Simulation summary

| crystal | space group | system | theory | four-phonon scattering fraction for heat-carrying modes at 200 K from the Boltzmann transport equation with r2SCAN [%] | mean free path above which phonons carry half of the heat at 200 K (Boltzmann transport, r²SCAN) [nm] |
|---|---|---|---|---|---|
| Rb6Cd8O11 | P2_1/c, #14 | temperature: 200 | r²SCAN | 11 | 11.8 |